DFT results

Compound	Space group	System	Method	Remark	Result	experiment
ordered In0.2Ga0.8Sb	R3m, No. 160	+2.4% equibiaxial strain in (0001), other strain components zero	GGA-PBEsol	-	strain energy 11.70 meV/atom; avg. in-plane stress (+ = tension) 2.488 GPa	-
Cd5ZnS4Te2	P3m1	-	HISS	-	calculated E_gap 1.0 eV	-
Al4InP4Sb	R3m, No. 160	-	r2SCAN meta-GGA	-	cell parameter a 4.028 Å; c lattice constant 49.43 Å; density ρ 3.359 g/cm³; mean NN distance 2.402 Å; smallest first-neighbour distance of phosphorus 2.356 Å; maximum distance from P to its first-shell neighbors 2.511 Å	-
GaNiIr2	P4/mmm, No. 123	-	WC	-	electronic DOS in a window of about ±0.2 eV centered on the Fermi energy 0.766 states/eV per atom; average Fermi velocity 3.392 10⁵ m/s	-
Al7As2Sb5	R3m, No. 160	-	HSE06 hybrid DFT	-	E_f -0.4 eV atom⁻¹	-
Sb3Se2	R-3m, No. 166	-2.4% equibiaxial strain in (0001)	SevenNet-l3i5 (machine-learned potential)	-	strain energy 6.460 meV/atom; avg. in-plane stress (+ = tension) -1.515 GPa	-
CuSn2	Fm-3m	-	WC	doubtful	electronic DOS in a window of about ±0.2 eV centered on the Fermi energy 0.507 states/eV per atom; average Fermi velocity 10.70 10⁵ m/s	-
Mg2Ge	Pnma	-	HSE06 hybrid DFT	-	calculated E_gap 0.0 eV	Mg2Ge (antifluorite, Fm-3m): band gap 0.54 eV (298 K)
CuCa2B	R3m, No. 160	-	GGA-PBEsol	-	lowest ω_opt(Γ) (< 0 if imaginary) 122.0 cm^-1; phonon-induced electrical resistivity parallel to the basal plane at room temperature 22.55 uOhm cm; e-ph resistivity at room temperature (I ∥ c) 65.57 uOhm cm; EPC constant λ 0.333; electron mean free path (EMFP) at room temperature 7.188 nm	-
Hf2SnGeO8	I-4m2	-	RPA@r2SCAN	-	energy of mixing ΔE_mix (reference states: HfGeO4 and HfSnO4, both in space group I41/amd) 15.66 meV/atom	-
GaInTeS5	P1, No. 1	-	HSE06 hybrid DFT	doubtful: it includes the strain energy of another functional's geometry	energy of mixing ΔE_mix (reference states: In2TeS5 and Ga2TeS5, both in space group P1) -0.242 meV/atom	-
molybdenum trichloride	R-3c, No. 167	-	HSE06 hybrid DFT	not the ground state	E_f -1.0 eV atom⁻¹	MoCl3 (monoclinic): formation enthalpy -393 kJ/mol (298 K)